Computed values

Task: estimate the MACE-MPA-0 (machine-learned potential) result for Ru3CoMn2Ca3As6 [F222].
Answer: bulk modulus 65 GPa

Task: estimate the PET-OMat-S+D3(BJ) (machine-learned potential) result for ZnCaSrP2 [Cmc2_1].
Answer: bulk modulus 54 GPa

Task: estimate the r²SCAN result for C15 Mo2Zr [Fd-3m].
Answer: bulk modulus 197 GPa
When it is measured, the bulk modulus is 200.4 GPa (C15 Laves, polycrystal, sample with 5% Mo, corrected for porosity, ultrasonic pulse-echo).

Q: What does PET-OMat-S (machine-learned potential) give for NiRuSc2 [P4/mmm]?
A: The bulk modulus is 118 GPa.

Q: What does GGA-PBEsol give for NiPtHf2Si2 [R3m] (in the unit cell of Ti2PtNiSi2)?
A: The bulk modulus is 263 GPa.

Q: What does SevenNet-l3i5 (machine-learned potential) give for Ni9AuSb2 [P4/mmm]?
A: The bulk modulus is 172 GPa.

Q: What does r²SCAN give for Sr6CSCl6 [P4/mmm]?
A: The bulk modulus is 37 GPa.

Task: estimate the PET-OMAD-S (machine-learned potential) result for Al4ZrNb [F-43m].
Answer: bulk modulus 117 GPa

Q: What does PET-OMat-S (machine-learned potential) give for GaCaSbS [R3m]?
A: The bulk modulus is 39 GPa.

Q: What does GGA-PBEsol give for IrTiGe [Pnma]?
A: The bulk modulus is 207 GPa.

Task: estimate the MACE-MPA-0 (machine-learned potential) result for In3BSb4 [Amm2].
Answer: bulk modulus 46 GPa

Task: estimate the GGA-PBEsol result for titanium monoselenide (TiSe) [P-6m2].
Answer: bulk modulus 130 GPa

Task: estimate the PET-OMAD-S+D3(BJ) (machine-learned potential) result for BiSF [P4/nmm] (on the lattice of YSF).
Answer: bulk modulus 174 GPa

Q: What does GGA-PBEsol give for GaCoRhTi [F-43m] (remark: not the ground state)?
A: The bulk modulus is 203 GPa.

Q: What does MACE-MPA-0 (machine-learned potential) give for Cu3HgPd [C2/c]?
A: The bulk modulus is 123 GPa.

Q: What does MACE-MPA-0 (machine-learned potential) give for GaAu2PdSc4 [R-3m]?
A: The bulk modulus is 81 GPa.